First-principles data

When Co2 Ga3 Sc2 (No. 12) is calculated with r2SCAN, the largest spin magnetic moment in an atom-centered sphere is 0.50 μB.
When Ir2 La1 Mg2 (No. 139) is calculated with r2SCAN, the mean Bader effective charge QB of La is 1.63 e, the mean Bader effective charge QB of Mg is 1.51 e and the mean Bader effective charge QB of Ir is -2.32 e.